First-principles data

crystal	symmetry	method	result
La$_{8}$SbP$_{3}$Te$_{4}$	R-3m	r2SCAN+rVV10	N(E$_{F}$) with SOC 0.41 per eV per atom
InMgRbF$_{6}$	Imma	r2SCAN shifted to the HSE06 gap	refractive index along the a axis at 589 nm 1.41; refractive index along the b axis at 589 nm 1.40; real part of the refractive index for E ∥ c at 589 nm 1.40
InCe$_{3}$Rb$_{3}$Se$_{8}$	R-3m	r2SCAN+rVV10	ΔE$_{f}$ -1.69 eV per atom
Ti3BTe	P21/m	r2SCAN	⟨ε$_{2}$^inter⟩ (800–2500 nm) 33
MnCr2NbO8	Cmmm	r2SCAN+U	splitting between the top valence band and the next same-spin band 0.20 eV
Tc$_{2}$NaCs$_{3}$O$_{8}$	C2/m	r2SCAN	ΔE$_{f}$ -1.84 eV per atom
P$_{4}$O$_{6}$S$_{4}$	I-4c2	HSE06	theoretical energy gap 5.19 eV
SnGa$_{2}$Ta$_{5}$	Fmmm	r2SCAN	Drude plasma energy ħΩ_p 2.95 eV; Fermi velocity v$_{F}$ (rms) 3.09 ×10⁵ m/s; ρλ 18.9 ×10⁻¹⁶ Ω m²; lowest plasma frequency ω$_{p}$ 2.48 eV; ω$_{p}$,max 3.56 eV; figure of merit ρλ along the optimal transport axis 14.8 ×10⁻¹⁶ Ω m²